Computed values

crystal & system & method & remark & result \\
\hline
Si(111) terminated with one Br per outermost Si atom & etch step (*Si)3SiBr + H(g) → Si-H-Si, with the radical bridging the two atoms whose bond has parted (H• breaking the Si-Si back bond), surface area of 1.15 nm² per cell & RPBE//r2SCAN+rVV10 & not checked against measurements; its electronic state is in doubt & ΔE$_{rxn}$ (separated reactants → product) -0.43 eV \\
suspended 5-cation-layer-thick membrane cut parallel to the (010) plane of polar orthorhombic HfO$_2$ (Pmn2_1) & indices based on a 3.4 × 5.1 × 3.8 Å unit cell, bare surfaces & r2SCAN+rVV10 & not checked against measurements & average bond length d$_{avg}$ of O coordinated to 2 metal atoms at the surface with higher E$_{vac}$ 1.98 angstrom; average partial charge (Bader) of O with cation coordination number 2 at the higher-vacuum-level termination -1.24 e; average bond length d$_{avg}$ of O coordinated to 4 metal atoms at the surface with higher E$_{vac}$ 2.21 angstrom; average partial charge (Bader) of O with cation coordination number 4 at the higher-vacuum-level termination -1.35 e \\